First-principles data

We ran DFT (r2SCAN) on rhombohedral Y3TiCo8 (space group R3m) (at 2.5 GPa) (remark: doubtful) and found that its spin polarization near the Fermi level is -50.06 % and its maximum atom-resolved spin moment is 1.501 μB.

When trigonal Ca3FeNb2O9 (space group P-3m1) is calculated with DFT (r2SCAN), the spin polarization near the Fermi level is -92.44 % and the maximum atom-resolved spin moment is 3.783 μB.

We ran DFT-PBEsol on tetragonal Fe5In (space group P4/mmm) and found that its spin polarization near the Fermi level is -9.53 %, its maximum atom-resolved spin moment is 2.343 μB and its M_orb for the most magnetic atomic species is 0.052 μB.

When FeCl2F6 (space group R-3) (on the lattice of OsCl2F6) is calculated with r²SCAN+D3(BJ), the spin polarization near the Fermi level is 99.89 % and the maximum atom-resolved spin moment is 2.513 μB.

When cubic Mo4GaTe4Se4 (space group F-43m) (-1.5% biaxial strain in the (001) plane) is calculated with TM (remark: doubtful: the smearing may have much effect on the result), the spin polarization near the Fermi level is -11.87 % and the maximum atom-resolved spin moment is 0.188 μB.

When monoclinic NiAgF4 (space group C2/m) (on the lattice of PdAgF4) is calculated with DFT (r2SCAN), the spin polarization near the Fermi level is 70.07 % and the maximum atom-resolved spin moment is 1.530 μB.

We ran DFT (r2SCAN) on tetragonal Y2Mn3NiSi4 (space group P-4m2) (remark: doubtful) and found that its spin polarization near the Fermi level is 6.52 %, its arithmetic mean of the Voigt and Reuss shear moduli is 81.35 GPa, its Young's modulus (Voigt–Reuss–Hill average) is 199.7 GPa, its elastic stiffness c11 is 212.0 GPa, its elastic stiffness c12 is 83.23 GPa and its elastic stiffness c13 is 74.84 GPa.

When La2CuN3 (space group Immm) (-1.2% biaxial strain in the (100) plane) is calculated with DFT-PBEsol (remark: doubtful), the spin polarization near the Fermi level is -20.27 %.